First-principles data

amorphous SiO<sub>2</sub> with 4.1 OH/nm², reaction Mo(CO)6 → Mo(CO)5* + CO at a full inhibitor layer of trimethoxy(propyl)silane (bound by Si(nPr)(OMe)3 + H* → SiC5H13O2* + CH4O; 2.8 per nm²), 1.45 nm² surface unit cell, gas-phase pressure of 10 Pa; transition-state theory on optB88-vdW//r2SCAN+rVV10 (remark: not checked against measurements; from a constrained structure, not a true saddle; one patch of a glass that a learned potential made; the final products' energy is unknown; the slab has a lower form; with estimated vibrations); log10 of the net rate per site in s⁻¹, ignoring competing reactions (150 °C) -39.0; log10 of the net rate per site in s⁻¹, ignoring competing reactions (250 °C) -31.6; log10 of the net rate per site in s⁻¹, ignoring competing reactions (350 °C) -26.6